Calculated properties

Task: estimate the GGA-PBEsol result for Ni₃Ga (I4/mmm).
Answer: formation enthalpy -0.3 eV/atom

Q: What does MACE-MPA-0 (machine-learned potential) give for YTaN₂O (P2₁/c)?
A: The formation enthalpy is -2.0 eV/atom.

Task: estimate the r²SCAN result for Cd₄ZnHgS₆ (P1).
Answer: formation enthalpy -0.7 eV/atom

Q: What does optB88-vdW give for La₂Pt₃Cd₃ (Amm2)?
A: The formation enthalpy is -0.7 eV/atom.

Q: What does PET-MAD-S 1.6 (machine-learned potential) give for TaW₃C₂N₂ (Cm)?
A: The formation enthalpy is -0.5 eV/atom.

Q: What does PET-MAD-S 1.6 (machine-learned potential) give for Mg2TiAu2Ga2 (R-3m)?
A: The formation enthalpy is -0.4 eV/atom.

Task: estimate the LDA result for Ag₄In₃ (I4/mmm) (remark: doubtful: it includes the strain energy of another functional's geometry).
Answer: formation enthalpy 0.0 eV/atom

Q: What does LDA give for Al3BP4 (R3m) (remark: doubtful: it includes the strain energy of another functional's geometry)?
A: The formation enthalpy is -0.4 eV/atom.

Q: What does GGA-PBEsol give for V₂Pd₃Pt₃ (Pmmm)?
A: The formation enthalpy is -0.4 eV/atom.

Q: What does PET-OMat-S (machine-learned potential) give for RhCu₇ (P6̄m2)?
A: The formation enthalpy is 0.2 eV/atom.

Q: What does LDA give for ordered CaIrSi₀.₇₅Ge₀.₂₅ (R3)?
A: The formation enthalpy is -0.7 eV/atom.

Q: What does r²SCAN give for In5N2As2Sb (Cm)?
A: The formation enthalpy is -0.1 eV/atom.

Q: What does OFR2 give for NaLiSnF₆ (P312)?
A: The formation enthalpy is -2.7 eV/atom.

Task: estimate the r²SCAN result for La2LuAg (I4/mmm).
Answer: formation enthalpy -0.1 eV/atom

Q: What does mBEEF give for ordered In₀.₄Ga₀.₆As₀.₈Sb₀.₂ (R3m) (remark: doubtful: it includes the strain energy of another functional's geometry)?
A: The formation enthalpy is -0.3 eV/atom.

Q: What does GGA-PBEsol give for ZnMnSi (P4/nmm) (remark: not the ground state)?
A: The formation enthalpy is -0.2 eV/atom.